Computed values

* Au3Mn, slab model of the (100) surface, ≈8 Å thick, Au → Pd substitution at the outermost Au sites: HSE total magnetic moment per atom 1.2 μ_B/atom
* HfMo3S4Se2Te2 (Cm): HSE (remark: doubtful: it includes the strain energy of another functional's geometry) enthalpy of formation -0.8 eV/atom